With LDA, we obtain for a sheet of ScTeCl (on the lattice of GaTeCl) an electron affinity (EA) of 5.46 eV.

With PBEsol, we obtain for a 2D sheet of boron nitride (+2% in-plane biaxial strain) an electron affinity (EA) of 1.48 eV.

With LDA, we obtain for a sheet of Zr2Se3S (+1.5% biaxial strain in its plane) an electron affinity (EA) of 5.42 eV.

Calculations on a 2D sheet of thallium(I) oxide (+1.5% in-plane biaxial strain) with r²SCAN yield an electron affinity (EA) of 3.64 eV.

With r²SCAN, we obtain for a sheet of V2O5 (+1.5% uniaxial strain along a shortest lattice vector) an electron affinity (EA) of 6.69 eV.

With LAK, we obtain for a 2D sheet of TiSn₂Se₆ (remark: doubtful: the result may owe much to the strain of another method's geometry) an electron affinity (EA) of 5.68 eV.

With rSCAN, we obtain for a 2D sheet of AlIn₄GaTe₃Se₃ (+1.5% in-plane biaxial strain) (remark: doubtful) an electron affinity (EA) of 4.09 eV.

Calculations on a sheet of SnO with PBEsol yield an electron affinity (EA) of 3.03 eV.

With LDA, we obtain for a sheet of MoSe2 an electron affinity (EA) of 3.76 eV.

With PBEsol+U, we obtain for a 2D sheet of copper(II) chloride (+1.5% in-plane uniaxial strain perpendicular to the shortest lattice vector) (remark: doubtful: it relaxed to a cell whose proportions differ from the given one's by over 8%) an electron affinity (EA) of 6.04 eV.

Calculations on a sheet of Li4OI2 (+1.5% biaxial strain in its plane) with LDA yield an electron affinity (EA) of 2.02 eV.

Calculations on a 2D sheet of Bi₂As₄Se₆Te₃ with PBE yield an electron affinity (EA) of 4.82 eV.

Calculations on a 2D sheet of tungsten ditelluride with LAK yield an electron affinity (EA) of 3.61 eV.

With PBEsol, we obtain for a 2D sheet of ordered W₀.₅Mo₀.₅Se₂ an electron affinity (EA) of 3.71 eV.

Calculations on a 2D sheet of hafnium nitride bromide with PBE yield an electron affinity (EA) of 3.90 eV.

With r²SCAN, we obtain for a 2D sheet of MoSSe (remark: doubtful) an electron affinity (EA) of 4.43 eV.